[r2SCAN+U] LiFeGe2O6 (C2/c): crystal density = 4.63 g/cm³, formation energy ΔEcp relative to the most competing phases = 13 meV per atom
[DFT-r2SCAN] YbPb (P4/mmm): crystal density = 11.15 g/cm³, formation energy ΔEcp relative to the most competing phases = -18 meV per atom, cohesive energy = 3.06 eV atom⁻¹
[Meep, on r2SCAN with the gap of HSE06] Sb4SiS7 (P-3m1): wire-grid polarizer extinction ratio at 193 nm = 14.3 dB, wire-grid transmission for the passed polarisation at 193 nm = 28 %
[r2SCAN+rVV10] LaAsP4 (P21/m): cell volume per atom = 23 Å^3/atom